Calculated properties

## initially clean Si(100)-p(2×2) buckled-dimer surface with F at a coverage of 13.5 × 10¹⁴ cm⁻², one impact of a neutral 25 eV Cl atom, normal incidence (θ = 0°), target point 0.1 Å from the highest Si atom, passing 1.30 Å from F 0.8 Å above the top and 1.50 Å from F 0.6 Å above the top, slab held at 0 K, depth below the uppermost host atom (negative values above it)
r2SCAN molecular dynamics results
remark: one trajectory, not a mean
distance from the projectile to its nearest atom (at 0.8 fs): 3.27 Å
distance from the projectile to its nearest atom (at 6.1 fs): 2.71 Å
distance from the projectile to its nearest atom (at 11.5 fs): 2.19 Å
distance from the projectile to its nearest atom (at 17 fs): 1.80 Å
distance from the projectile to its nearest atom (at 23.2 fs): 1.50 Å
distance from the projectile to its nearest atom (at 27.9 fs): 1.71 Å